formula & space group & theory & bulk modulus [GPa] \\
\hline
Ti$_4$MoCo & P3m1, #156 & r²SCAN & 136 \\
Mn2RhC & P63/mmc & r²SCAN & 196 \\
Ce$_6$Mg$_{23}$Si & Fm$\bar{3}$m, #225 & r²SCAN & 39 \\
In2GeBi2 & C2/m & r2SCAN+rVV10 & 31 \\
ScNi$_2$Ge$_3$ & I4/mmm, #139 & GGA-PBEsol & 128 \\
CuGaSnSe$_4$ & I$\bar{4}$, #82 & r2SCAN+rVV10 & 43 \\
SrAg3Si & P4/nmm & GGA-PBEsol & 72 \\
AgHg2InSe4 & Cm & r2SCAN+rVV10 & 45 \\
Ruddlesden-Popper Ba2SnO4 & I4/mmm & r²SCAN & 110 \\
GdZnGa & P63/mmc & r²SCAN & 77 \\
CaMn$_6$Sn$_6$ & P6/mmm, #191 & r²SCAN & 60 \\
Ti$_5$Sn$_3$ & P6$_3$/mcm, #193 & r²SCAN & 114 \\